Simulation summary

HSE06 predicts that interstitial O₂ in a-Ga₂O₃ (average over void-adjacent sites, EF = EC, referenced to gas-phase O₂) (remark: a learned potential made the glass; not checked against measurements, and a related check on crystals missed; without dispersion) has a charged-state formation energy (q = 0) of 0.90 eV, a charged-state formation energy (q = -1) of 0.00 eV and a charged-state formation energy (q = -2) of -1.15 eV. ωB97X-D3(BJ) predicts that the gas-phase protolysis Rh(acac)3 + CH3OH → Rh(CH3O)(acac)2 + Hacac (Hacac: acetylacetone (enol), acac: acetylacetonate) has a length of the newly formed Rh–O bond in the first product of 1.91 Å, a Mayer bond order between the newly bonded Rh and O atoms in the first product of 0.95, a first product's Hirshfeld charge on rhodium of 0.59 e, a distance between the newly bonded H and O atoms in the second product of 1.01 Å and a Mayer bond order of the second product's new hydrogen–oxygen bond of 0.86. PBEsol gives Pd7P3 in R-3 (r2SCAN structure) a product of bulk resistivity and electron mean free path for current along a, with constant mean free path of 23.2 ×10⁻¹⁶ Ω m², a resistivity–mean free path product for transport along c, constant-λ approximation of 22.7 ×10⁻¹⁶ Ω m² and a product of bulk resistivity and electron mean free path ρ0λ (constant λ, conductivity averaged over directions) of 23.0 ×10⁻¹⁶ Ω m². r²SCAN+rVV10 predicts that a Cl atom (bonded to Si of the surface) of reacted PCl3 (split into Cl2P (on Ni and Si) and Cl (on Si)) on bare NiSi (010) substrate (Pnma axes, b < a, c) (adsorbed at a surface density of 0.89 × 10¹⁴ per cm²) (remark: the thin slab distorts; the surface is metastable, as it has a lower form; other products may be lower) has a length of the Cl-Si bond to the substrate of 2.09 Å and a Δz above the uppermost heavy atom of the adsorbate-free surface of 2.0 Å. r²SCAN predicts that an O atom (bonded to 1 In and 2 Ga; 3.70 Å from the defect) at an O vacancy holding one H (charge +1; as H on metal; the missing O was bonded to 2 In and 1 Ga; nearest metals In at 1.8 Å, In at 2.0 Å, Ga at 2.8 Å, In at 3.6 Å and Ga at 3.7 Å) in In-Ga-O in the amorphous phase (In:Ga at. ratio 1:1) (remark: such values missed their lab check; a learned potential made the glass; includes a lasting rearrangement of the glass) has a nuclear quadrupole coupling constant C_Q of ¹⁷O of 4.68 MHz and a η (EFG) of 0.44. PBEsol ΔSCF on r²SCAN geometries predicts that the V_As-Si_As complex in AsGa (charge +2, atom: Ga with 1 Si at 2.33 Å and 2 As at 2.41 Å, 2.3 Å from the defect) (remark: such values missed their lab check, which had only other elements; one k-point can split like atoms by about 0.3 eV) has a Ga 2p core-level shift (CLS) referenced to the ideal bulk crystal of 0.43 eV. RPBE//r²SCAN+rVV10 predicts that the etch step *Hf + *OH + HF(g) → *Hf-F + H2O(g) (HF turning OH into H2O; once the site has reacted with 1 HF) on uncovered monoclinic HfO₂ (001) (cell area 1.06 nm²) (remark: not checked against measurements; a lower path may exist; the surface is metastable, as it has a lower form) has an intrinsic activation energy (relative to the adsorbed reactant) of 0.57 eV, a transition state energy with respect to the separated reactants of 0.36 eV and a backward barrier from the adsorbed product state of 0.61 eV. B2GP-PLYP-D3(BJ)//ωB97X-D3(BJ) predicts that the gas-phase ion-pair formation e⁻ + SiMe(NC4H8) → SiMe⁻ + NC4H8⁺ (rearranged) + e⁻ (ligand: pyrrolidino) (remark: not checked against measurements) has a thermodynamic energy threshold E_thr at 0 K of 8.43 eV.